crystal	symmetry	system	method	remark	result
reaction Mo(CH2CHCH2)Cp(CO)2* → Mo(CH2CCH2)Cp(CO)2* + H* on Mo(321) precovered with 6.6 CO per nm²	-	1.67 nm² cell	optB88-vdW//rev-vdW-DF2	the same calculation in rev-vdW-DF2 missed its lab check on clean surfaces' barriers; the barrier may be far too high, as the path may not begin at the reactant's lowest pose; the clean surface was searched harder than the layer	ΔE_a,app (covered − clean), with gas-phase reference states 1.78 eV
GaAl3P4	P-43m	O substituting for P, an ordered alloy, with the pure elements as reservoirs	HSE	not checked against measurements	formation energy (E_F = E_g/2) -1.62 eV; equilibrium charge state for a mid-gap Fermi level 1 e; charge-state +1 formation energy (E_F at the VB maximum) -2.78 eV; charge-state 0 formation energy (E_F at the VB maximum) -1.13 eV; charge-state -1 formation energy (E_F at the VB maximum) 0.66 eV
Fe_2 on low-temperature (α) cristobalite SiO2(101), 4.9 F·nm⁻²	-	-	r²SCAN+rVV10	this method missed its lab check; reactions weren't searched for, so a lower one may exist	relative energy of the surface-bond-cleaving geometry versus the lowest-lying intact geometry -0.35 eV
aqueous conversion of [ScBr(H2O)5]²⁺ (octahedral, singlet) to [ScBr(H2O)7]²⁺ (square antiprismatic, singlet)	-	balanced by liquid water	PBE0-D3(BJ)/SMD//B3LYP-D4 with no outer waters	not checked against measurements	standard-state Gibbs free energy change (25 °C) 22.7 kJ/mol
hydroxylated wurtzite ZnO(0001), with 5.6 bridging OH per nm²	-	Si atom (in H8NSi3; bonded to 2 H and N, and to O of the surface; Si-N 1.80 Å, Si-surface O 1.60 Å) of reacted trisilylamine (split into H8NSi3 (on O and Zn) and H (on Zn)), coverage 0.92 per nm²	r²SCAN ΔSCF on r²SCAN+rVV10 geometries	its lab check passed, but had no case like this; the slab has an unscreened polarization field; the slab's own field lowers the top's lines by roughly 0.2 eV against the substrate's; other products may be lower	Si 2p3/2 binding energy (referenced to the vacuum level of the adsorbate-free surface, calibrated to one measured line) 104.46 eV
subsurface N interstitial in Ru(10-11)	-	1.5 N atoms/nm², most stable site 2.15 to 4.3 Å deep	r²SCAN+rVV10 on rescaled rev-vdW-DF2 geometries	the same calculation in rev-vdW-DF2 missed its lab check on pure metals	solution energy of nitrogen with respect to gaseous NH3 less 3/2 H2 (exothermic negative) 2.58 eV; ΔE relative to on-surface N 2.87 eV
O at an interstitial site near the interface between (11-20)-oriented 4H-SiC and its SiO2 overlayer	-	1.0 Å into the amorphous SiO2 from interface 2, bonded to 2 Si at charge +2, bonded to 2 Si at charge -2	TASK	one site in one model; includes a wider rearrangement of the stack; the defect moves or rebonds away from this site; its depth differs with its charge; the same calculation in HSE06 missed its lab check	+2/+1 trap level above the valence band edge of 4H-SiC 1.82 eV; +1/0 trap level above the valence band edge of 4H-SiC 2.91 eV
the gas-phase abstraction Ta(CH3)3Cl2 + OH → Ta(CH2)(CH3)2Cl2 + H2O	-	-	r²SCAN-D4//ωB97X-D3(BJ)	the same calculation in ωB97M-V missed its lab check on activation energies	activation enthalpy at 298 K relative to the separated reactants on the doublet surface -56.8 kJ/mol
pristine bixbyite In2O3(111)	-	etch step *OH + *OH → *O + H2O(g) (H2O forming from OH and a neighbouring OH; once the site has reacted with 2 HBr), 1.78 nm² cell	r²SCAN+rVV10	-	theoretical E_g of the thin slab at the TS, surface states included 1.42 eV; theoretical gap between the highest occupied and lowest unoccupied levels of the thin slab, surface states included, after the step and loss of any gaseous product 1.39 eV
amorphous Ga2O3	-	O atom (neighbours Ga at 1.79 Å (which has 4 O), Ga at 1.87 Å (5 O), Ga at 1.99 Å (6 O)), defect-free, quenched sample 6, 1 eV broadening, energy scale calibrated to ZnO's measured peak	r²SCAN with a full core hole	such values missed their lab check; a learned potential made the glass	O K-edge XANES onset energy at σ = 0.25 Mb 532.83 eV; center of gravity of the O K-edge absorption from 528 to 548 eV 539.06 eV; location of the 1st of 2 maxima in the O K-edge absorption cross-section 534.6 eV; hν at the 2nd of 2 O K-edge absorption maxima 540.0 eV
RhSi	Pnma	Cu on Si's site, rich limits set by the pure elements or spontaneous vacancies, ignoring other compounds	RPBE on r²SCAN geometries	not checked against measurements	defect formation energy of dissolved Cu, Rh-rich chemical potentials, bulk Cu reference 0.75 eV; defect formation energy of dissolved Cu, Si-rich chemical potentials, bulk Cu reference 2.33 eV
bare Pd(111)	-	ordered monolayer of the phosphonic acid C10H6F17O3P (R-PO(OH)2 → RPO3H* + ½ H2, R = 1H,1H,2H,2H-perfluorodecyl), 2.54 molecules per nm², 1 per cell	optB88-vdW on rev-vdW-DF2 geometries	this kind of calculation missed its lab check; r2SCAN+rVV10's magnetism here may be an artefact; such changes were mostly too negative; noisy by about 0.05 eV; without spin, though the layer may be magnetic	overlayer-induced change in work function ΔW 0.46 eV
HfO2:Ce (Pca2₁, Ce on 6.25% of cation sites)	-	(001) film at +1% biaxial strain, one quasi-random Hf30Ce2O64 cell, uniform polarization reversal with the polar and spacer layers swapping roles	HSE06 on r²SCAN+rVV10 geometries	not checked against measurements; probably an upper bound	polarisation switching barrier 71.1 meV per formula unit
polar orthorhombic (Pca21) Hf0.5Zr0.5O2 with Ho on 12.5% of the cation sites and compensating vacancies on 3.12% of the O sites	-	stress-free, one quasi-random Hf14Zr14Ho4O62 cell, single domain, axis 1 the long one and 3 along the polarization as counted from fluorite	r²SCAN	not checked against measurements	elastic constant C11 323 GPa; elastic constant C22 378 GPa; elastic constant C33 382 GPa; elastic constant C23 130 GPa; elastic constant C13 108 GPa; elastic constant C12 138 GPa
4H-SiC	P63mc	Be on Si's site next to Sc on Si's site, 4H polytype, charge -2, spin 1/2, on the hexagonal site of Si and the quasi-cubic site of Si, about Cs symmetry, nucleus: Si with 4 C at 1.86 to 1.89 Å, 4.5 Å from the atom with the most spin, mean of 2 alike	HSE	the isotropic part lacks core polarization	²⁹Si HFC A_xx (principal value of smallest magnitude) -6.48 MHz; median-magnitude eigenvalue of A(²⁹Si) -6.69 MHz; largest-magnitude principal value of the ²⁹Si hyperfine tensor -11.8 MHz
CaF2	Fm-3m	interstitial F next to interstitial H, charge 0, C3v symmetry, local vibrational mode: the highest of 4, mainly a stretch of F-H	PBEsol at r²SCAN's lattice	rough, as the stretch pulls hard on its neighbours	harm. freq. 2420 cm-1